Calculated properties

crystal & system & theory & remark & result \\
\hline
gas-phase reaction N2 → 2 N & - & r2SCAN-D4//PBE0-D3(BJ) & not checked against measurements & reaction enthalpy Δ_rH at T = 298 K 909.5 kJ mol⁻¹ \\
the gas-phase reaction cyclo[C(CH2CH3)(SiH3)CHCHCHCH] → EtCp + SiH3 & - & ωB97M-V//PBE0-D3(BJ) & not checked against measurements & reaction enthalpy Δ_rH at T = 298 K 282.2 kJ mol⁻¹ \\
gas-phase ligand exchange Ir(acac)(CO)2 + Si2H6 → IrH(CO)2 + CH3C(O)CHC(CH3)OSiH2SiH3 & acac: acetylacetonate & r2SCAN-D4//ωB97X-D3(BJ) & not checked against measurements & enthalpy change of the reaction at 298 K 165.2 kJ mol⁻¹ \\
gas-phase reaction BEt3 → BHEt2 + C2H4 & - & ωB97M(2)//PBE0-D3(BJ) & not checked against measurements & reaction enthalpy ΔH_r at T = 298 K 138.8 kJ mol⁻¹ \\